Within PBEsol, Ru2SiGe3 (P3m1) (on the lattice of Sn2SiGe3) (remark: doubtful: a control may not isolate what it is meant to, or may not be quite as described) is found to have a ρλ along the c-axis of 657.9 10⁻¹⁶ Ω m².

Within r2SCAN, Zr2VC3 (I4/mmm) (on the lattice of Zr2TiC3) is found to have a ρλ along the c-axis of 13.16 10⁻¹⁶ Ω m².

PdNbSi (P6_3/mmc) was studied in r2SCAN, where its ρλ along the c-axis equals 15.66 10⁻¹⁶ Ω m².

Within PBEsol, Zr2PtAu (P4/mmm) is found to have a ρλ along the c-axis of 7.346 10⁻¹⁶ Ω m².

Within r2SCAN, Zr2O (P42/mnm) is found to have a ρλ along the c-axis of 14.33 10⁻¹⁶ Ω m².

Within PBEsol, NiLiP (P4/nmm) is found to have a ρλ along the c-axis of 13.50 10⁻¹⁶ Ω m².

RuIrCu (P4/nmm) was studied in r2SCAN, where its ρλ along the c-axis equals 12.31 10⁻¹⁶ Ω m².

BaLaRh2Ge2 (P4mm) was studied in r2SCAN, where its ρλ along the c-axis equals 55.64 10⁻¹⁶ Ω m².

Within PBEsol, CuSrSi (P6_3/mmc) (remark: doubtful: two programs disagree under PBEsol) is found to have a ρλ along the c-axis of 119.6 10⁻¹⁶ Ω m².

InAu2CuSb2 (P-4m2) was studied in r2SCAN, where its ρλ along the c-axis equals 20.06 10⁻¹⁶ Ω m².

MoZr (P4/nmm) was studied in r2SCAN, where its ρλ along the c-axis equals 13.61 10⁻¹⁶ Ω m².

AlPt2MgBa (I-4m2) was studied in r2SCAN, where its ρλ along the c-axis equals 18.25 10⁻¹⁶ Ω m².

Within r2SCAN, HfYB4 (P6/mmm) (1 + 1 superlattice) is found to have a ρλ along the c-axis of 15.49 10⁻¹⁶ Ω m².

TiTaB4 (P6/mmm) was studied in r²SCAN+rVV10, where its ρλ along the c-axis equals 8.358 10⁻¹⁶ Ω m².

Within r²SCAN+rVV10, Al3Ni2Rh (P-3m1) is found to have a ρλ along the c-axis of 7.551 10⁻¹⁶ Ω m².

In2Sr (P4/nmm) was studied in r2SCAN (remark: doubtful: two programs disagree under PBEsol), where its ρλ along the c-axis equals 289.2 10⁻¹⁶ Ω m².

Within r2SCAN, NbWHfC3 (I4mm) is found to have a ρλ along the c-axis of 12.77 10⁻¹⁶ Ω m².

Zn2Cu3Mo (P4/mmm) was studied in r2SCAN, where its ρλ along the c-axis equals 12.38 10⁻¹⁶ Ω m².

Within r²SCAN+rVV10, hcp metallic rhodium (at 4 GPa) is found to have a ρλ along the c-axis of 2.658 10⁻¹⁶ Ω m².

SnHf2As3 (P-4m2) was studied in r2SCAN, where its ρλ along the c-axis equals 40.76 10⁻¹⁶ Ω m².

hcp scandium (P6_3/mmc) was studied in PBEsol, where its ρλ along the c-axis equals 5.048 10⁻¹⁶ Ω m².

AlB2-type Ga2Ba was studied in r2SCAN, where its ρλ along the c-axis equals 67.99 10⁻¹⁶ Ω m².

SnGaAg2Sr (I4mm) was studied in PBEsol, where its ρλ along the c-axis equals 11.04 10⁻¹⁶ Ω m².

ZnNiIrNb (I-4m2) was studied in PBEsol (remark: doubtful: two programs disagree under PBEsol), where its ρλ along the c-axis equals 51.27 10⁻¹⁶ Ω m².

InZnBa4 (P4/mmm) was studied in PBEsol, where its ρλ along the c-axis equals 67.86 10⁻¹⁶ Ω m², its Hill-averaged Poisson ratio equals 0.225, its isotropic aggregate VP equals 2.481 km s⁻¹, its polycrystalline shear wave velocity equals 1.477 km s⁻¹ and its Debye temperature (elastic) equals 139.6 K.

AlNiHf4 (I422) was studied in r2SCAN, where its ρλ along the c-axis equals 13.27 10⁻¹⁶ Ω m².

Within PBEsol, ZnMgSrSi2 (I-4m2) (on the lattice of SrAgZnSi2) is found to have a ρλ along the c-axis of 31.93 10⁻¹⁶ Ω m².

PdRuTi4 (P4/mmm) was studied in r2SCAN, where its ρλ along the c-axis equals 17.04 10⁻¹⁶ Ω m².

NiAgP (P4/nmm) was studied in r2SCAN, where its ρλ along the c-axis equals 11.24 10⁻¹⁶ Ω m².

Within r2SCAN, Sc2N (P6_3mc) is found to have a ρλ along the c-axis of 20.23 10⁻¹⁶ Ω m².

Within r2SCAN, BaHfRuAs2 (I-4m2) (on the lattice of BaTaRuAs2) is found to have a ρλ along the c-axis of 80.36 10⁻¹⁶ Ω m².

Within PBEsol, NbHfO4 (I-4m2) (at 16 GPa) is found to have a ρλ along the c-axis of 20.40 10⁻¹⁶ Ω m².